Simulation summary

1. Mg2Ir5ZnB2 (P4/mbm): SOGGA (remark: doubtful) density of states N(E) averaged over approximately EF ± 0.4 eV 0.405 states/eV per atom
2. Hf1 Mo2 Ta6 (C2/m): DFT-PBEsol cell volume per atom 17.4 Å^3/atom
3. Pt2GeSi (Pmma), (100) surface, 9.8 Å film: r²SCAN+rVV10 (remark: doubtful: it includes the strain energy of another functional's geometry) E_surf 0.89 J/m²
4. As3 Sb2 Sc6 Te1 (C2/m), neutral Sc self-interstitial, vs. pure elements, 36 atoms/cell: PET-OMat-S (machine-learned potential) E_f 2.87 eV